{"formula": "t-HfO2 (101) slab in vacuum (P42/nmc, 5 cation layers)", "case": "indexed on a 3.6 × 3.6 × 5.2 Å cell, with 2 × (O replaced by 2 F) on each face per 45 Å² cell", "xc": "r²SCAN+rVV10", "remark": "not checked against measurements; it may have no barrier to the lower form; only metastable", "mean cation Bader charge in cation layer 1 (counted from the surface, mean of both faces) [e]": 2.68, "mean cation Bader charge in cation layer 2 (counted from the surface, mean of both faces) [e]": 2.67, "mean cation Bader charge in cation layer 3 (counted from the surface, mean of both faces) [e]": 2.67}
{"formula": "unsupported 4-cation-layer (111) slab cleaved from ferroelectric o-Hf0.5Zr0.5O2 (Pca21)", "case": "polar axis c, Hf and Zr in alternate planes, with 1 × (F⁻ added on the positive face and O replaced by F on the negative face) per 45 Å² cell", "xc": "r²SCAN+rVV10", "remark": "not checked against measurements", "mean cation Bader charge in cation layer 1 (counted from the polarization's positive face) [e]": 2.66, "mean cation Bader charge in cation layer 2 (counted from the polarization's positive face) [e]": 2.67, "mean cation Bader charge in cation layer 3 (counted from the polarization's positive face) [e]": 2.68, "mean cation Bader charge in cation layer 4 (counted from the polarization's positive face) [e]": 2.66}
{"formula": "t-ZrO2 (100) slab in vacuum (P42/nmc, 8 cation layers)", "case": "indexed on a 3.6 × 3.6 × 5.2 Å cell, with 2 × (O replaced by 2 F) on each face per 37 Å² cell", "xc": "r²SCAN+rVV10", "remark": "not checked against measurements", "mean cation Bader charge in cation layer 1 (counted from the surface, mean of both faces) [e]": 2.71, "mean cation Bader charge in cation layer 2 (counted from the surface, mean of both faces) [e]": 2.72, "mean cation Bader charge in cation layer 3 (counted from the surface, mean of both faces) [e]": 2.69, "mean cation Bader charge in cation layer 4 (counted from the surface, mean of both faces) [e]": 2.69}